Computed values

## monoclinic HfO2 [P2_1/c], Mn(Hf) defect, total magnetic moment 4 μB for q = +1 and 3 μB for q = 0
DD-r²SCAN results
remark: the spin is unsure; such values missed their lab check
accepting-mode phonon energy ħΩ for charge state +1, along the +1/0 configuration coordinate: 29 meV
relaxation energy in charge state 0, from the equilibrium geometry of charge state +1: 1.28 eV
Huang-Rhys parameter for charge state 0, from the relaxed geometry of charge state +1: 35
accepting-mode phonon energy ħΩ for charge state 0, along the +1/0 configuration coordinate: 31 meV
emission FWHM at 0 K for electron capture in charge state +1: 0.55 eV

## dissociative electron attachment to gas-phase (CF3)2C=CH2 forming (CF3)2CCH⁻ + H, parent molecule: hexafluoroisobutene
CCSD(T)//ωB97X-D3(BJ) results
remark: not checked against measurements
thermochemical threshold at 0 K: 2.51 eV

## Si(100)(2×1) with two H atoms per dimer (one on each Si), etch step (*Si)2(*SiH)SiH + HCl(g) → (*Si)2SiHCl + *SiH2 (HCl breaking the Si-Si dimer bond; doped with As; As in place of a subsurface Si, two bonds from the site), in-plane cell area of 1.18 nm²
RPBE//r²SCAN+rVV10 results
remark: not checked against measurements; a state is metallic, and so sensitive to the k-mesh; for very heavy doping, and the dopant's effect is uncertain by about 0.1 eV
energy change on forming the product from the separated reactants: -0.31 eV

## pristine AlN(10-10), Si atom (bonded to 2 H and 2 Cl) of intact adsorbed SiH2Cl2, areal coverage of 1.08 per square nanometer
r²SCAN on r²SCAN+rVV10 geometries results
remark: at best metastable, as a reacted form is lower; less sure, as electrons probably drifted into a level that the hole pulls down
final-state Bader charge of Si, including the core-hole charge: 1.80 e
change in adsorbate Bader electron population from the ground state to the core-hole state (overestimates electron transfer): 0.31

## an isolated pair of neutral He and Ge atoms, lowest electronic state found, head-on collision, by centre-of-mass energy
scalar-relativistic LDA results
remark: not checked against measurements
distance of closest approach r_0 at E = 1 eV: 1.518 Å
distance of closest approach r_0 at E = 3 eV: 1.290 Å
distance of closest approach r_0 at E = 10 eV: 1.036 Å
distance of closest approach r_0 at E = 30 eV: 0.813 Å
distance of closest approach r_0 at E = 100 eV: 0.577 Å
distance of closest approach r_0 at E = 300 eV: 0.3805 Å

## the reaction Ru(CH3NC(CH3)NCH2)(Me-amd)* → Ru(Me-amd)* + CH3NC(CH3)NCH2* on Ru/Si-terminated CsCl-type RuSi(110), Me-amd: N,N'-dimethylacetamidinate
RPBE//rev-vdW-DF2 results
remark: no saddle, and the path may rise further
energy of the highest point on the proposed path relative to the adsorbed reactant: 0.88 eV

## gaseous CF3SO3H, name: trifluoromethanesulfonic acid
ωB97M-V without VV10//ωB97X-D3(BJ) results
dipole moment: 2.76 D

## the reaction C2H5* → CH3CH* + H* on Mo(111)
harmonic transition-state theory on r²SCAN+rVV10//rev-vdW-DF2 results
remark: the same calculation in rev-vdW-DF2 missed its lab check on barriers
log10(k_f/s⁻¹) at 200 °C: 5.6
log10(k_f/s⁻¹) at 300 °C: 6.9
log10(k_f/s⁻¹) at 400 °C: 7.8
log10 of the reverse rate constant in s⁻¹ at 300 °C, per site at unit coverages: 5.5

## amorphous InGaZnO4 of low density (5.53 g/cm³), O atom (bonded to 4 In; 3.02 Å from the defect) at an O vacancy holding two H (charge +2; as one H on metal and a hydroxyl; the missing O was bonded to 2 In, 1 Ga and 1 Zn; nearest metals Ga at 1.7 Å, Zn at 2.0 Å, In at 2.6 Å, In at 2.9 Å and Ga at 3.1 Å)
HSE06 on r²SCAN geometries results
remark: such values missed their lab check; a learned potential made the glass
oxygen-17 quadrupolar coupling C_Q: 3.11 MHz

## symmetric Σ9 [1-10] tilt grain boundary with (114) boundary plane in fcc Rh
r2SCAN meta-GGA results
distance from the center of the largest interstitial hole to the nearest nucleus: 2.01 Å

## Co(CH3C(O)CHC(CH2)O)(acac) adsorbed on Co(0001), acac: acetylacetonate
rev-vdW-DF2 results
minimum Co(ads)-Co(surf) bond distance: 2.39 Å
shortest C–Co bond length between adsorbate and surface: 2.05 Å
shortest O–Co bond length between adsorbate and surface: 2.02 Å
longest C–C bond in the adsorbed species: 1.51 Å
longest Co–O bond in the adsorbed species: 1.89 Å
longest C–O bond in the adsorbed species: 1.36 Å

## a-SiN:H with 20 at.% H (Si44N62H26 model), reaction Si-N + NH3 → Si-NH2 + H-N of one molecule with one Si-N bond, one typical site with d(Si–N) = 1.72 Å, CN(attacked Si) = 4 N, CN(leaving N) = 3 Si, ∠Si–N–Si = 123° and 147° to this bond, no molecule present yet
r²SCAN+rVV10 results
remark: the glass is a bond-switching model
Bader atomic charge Q of the attacked silicon centre: 3.11 e
Bader charge on the leaving N atom: -2.32 e

## alpha-GaN, Al(Ga) defect, zero net charge
DFT (PBEsol) results
aluminum–nitrogen distance for the 4 closest nitrogen neighbors: 1.90 Å
Al–N bond-stretching stiffness for each of the 4 N atoms closest to Al: 8.5 eV/Å²

## α-Ga2O3, Cr(i) defect, dopant-favourable growth limit, μ_Cr − μ_Cr(elemental) = -1.13 eV
r²SCAN with HSE06 band edges results
remark: a lower state may be missing; not checked against measurements
formation energy in the +2 charge state with the Fermi level at the valence band maximum: -3.33 eV

## dried non-crystalline SiO2 with strained, surface-exposed Si and free OH at an areal density of 1.4 nm⁻², S atom (bonded to 3 O and C) of intact adsorbed MeSO3H, areal coverage of 0.69 per square nanometer
PBEsol ΔSCF on r²SCAN+rVV10 geometries results
remark: its lab check passed, but had no case like this; one small patch, and a learned potential made the glass; the surface is metastable, as it has a lower form; at best metastable, as a reacted form is lower
S 2p3/2 BE (vs. E_vac of the adsorbate-free surface, one-point calibration to experiment): 175.35 eV

## amorphous indium-gallium oxide (3:1 In:Ga), O atom (bonded to 2 In and 2 Ga at 1.92 to 2.61 Å), sample 4, generated by quenching, no defect introduced
LAK on r²SCAN geometries results
remark: such values missed their lab check; a learned potential made the glass
oxygen-17 quadrupolar coupling C_Q: -2.04 MHz